Simulation summary

1. SnTaS4 (C2/m): r²SCAN+rVV10 elastic constant (C46) -16.4 GPa
2. NaLiNiPO4F (P21/c, No. 14): r²SCAN+U elastic constant (C11) 150 GPa, elastic constant (C12) 71.0 GPa, elastic constant (C13) 61.4 GPa, elastic constant (C22) 180 GPa, elastic constant (C23) 56.3 GPa, elastic constant (C33) 167 GPa